Computed values

Q: What does HSEsol give for Ga4 Sb2 Sn1 Te1 (#82)?
A: The calculated VBM–CBM gap is 0.66 eV.

Q: What does r2SCAN+rVV10 give for alpha-V2O5?
A: The net spin moment is 0.00 μB/atom.

Q: What does r²SCAN give for C1 Ga1 Ti3 (#63)?
A: The net spin moment is 0.00 μB/atom.

Task: estimate the r2SCAN+rVV10, with independent particles result for Bi1 Hg1 Na3 (#11).
Answer: film extinction coefficient at 193 nm 1.47, refractive index n of the film at 193 nm 0.65 and thickness for OD 3 at 193 nm 79 nm

Task: estimate the r2SCAN+D4 result for Bi2 Sb2 Se3 (#166).
Answer: modulus of rigidity 19 GPa and Young's modulus E 49 GPa

Task: estimate the Meep, on r2SCAN result for In1 La1 Pt1 (#189).
Answer: WGP extinction ratio at 365 nm 28.3 dB and transmission of the wire grid at 365 nm 65 %

Task: estimate the r²SCAN result for Cu2 In2 S3 Te1 (#5).
Answer: density ρ 5.18 g/cm^3, E_compound − E_competing phases 29 meV atom⁻¹ and E_coh 3.51 eV per atom

Task: estimate the Boltzmann equation in r2SCAN, with Si's mass set to 72.6 result for Ga2 O5 Si1 (#58) (temperature: 300, mass of: Si, mass: 72.6).
Answer: average lattice thermal conductivity at 300 K (BTE, r2SCAN) with the atomic mass of one element changed 5.15 W/(m·K), r2SCAN Boltzmann-transport lattice thermal conductivity κl along the best-conducting direction at 300 K after mass substitution on one element 5.91 W/(m·K), smallest principal component of the lattice thermal conductivity tensor at 300 K from the Boltzmann transport equation with r²SCAN and a modified mass for one element 3.64 W/(m·K), r2SCAN-BTE phonon thermal conductivity anisotropy factor (highest/lowest direction) at 300 K after changing the atomic mass of one element 1.62, isotopically pure average lattice thermal conductivity at 300 K (r2SCAN, BTE, one element's mass changed) 5.19 W/(m·K) and average phonon linewidth-to-frequency ratio at 300 K from the r2SCAN Boltzmann transport equation with the mass of one element modified 2.72 %

Q: What does HSEsol give for Cs1 Er1 Te2 (#194) (remark: 4f moments left out)?
A: The net spin moment is 0.00 μB/atom.

Q: What does r²SCAN give for Mg8 Sc1 (#139)?
A: The calculated VBM–CBM gap is 0.00 eV.

Task: estimate the r²SCAN result for the (20-21) surface plane of Al3 Th1 (#194).
Answer: surface energy σ 1.28 J m-2

Q: What does r2SCAN, with independent particles give for rutile TiO2 (P42/mnm) (gap: own, wavelength: 633, pitch: 285, height: 316)?
A: The refractive index n of the film at 633 nm is 2.87 and the film extinction coefficient at 633 nm is 0.00.

Q: What does r²SCAN give for Mg4 S1 Se2 Te1 (#115)?
A: The a-axis lattice thermal conductivity at 300 K (r2SCAN, phonon BTE) is 12.36 W/(m·K), the lattice contribution to the thermal conductivity along b at 300 K (Boltzmann transport, r2SCAN meta-GGA) is 12.36 W/(m·K), the phonon thermal conductivity along the c axis at 300 K from r2SCAN Boltzmann transport calculations is 6.86 W/(m·K), the Λ at κ_cum/κL = 0.5 (r2SCAN phonon BTE, 300 K) is 59.2 nm, the Tr(κL)/3 of the isotopically pure material at 300 K (BTE, r2SCAN functional) is 11.14 W/(m·K) and the Γ_4ph/Γ_total of heat-carrying phonons at 300 K (r2SCAN, BTE) is 12.0 %.

Task: estimate the Boltzmann equation in r2SCAN+rVV10 result for CsNaTiO3 (Cmcm).
Answer: ratio of coherence conductivity κc to total lattice thermal conductivity κL at 300 K (BTE with the r2SCAN functional) 5.00 %, κ_lat anisotropy (most conductive over least conductive direction) at T = 300 K in r2SCAN with a dispersion correction 3.24, lowest directional κL at 300 K (r2SCAN+vdW) 2.57 W/(m·K), mean relative phonon linewidth at 300 K (dispersion-corrected r2SCAN) 2.3 % and directionally averaged lattice thermal conductivity κL at 300 K from the r2SCAN phonon BTE 5.30 W/(m·K)

Q: What does vdW-DF3-opt2 give for Mg8Pb (I4/mmm)?
A: The calculated VBM–CBM gap is 0.00 eV.

Task: estimate the HSE result for K2 O7 Pb2 Ti2 (#147).
Answer: calculated VBM–CBM gap 4.09 eV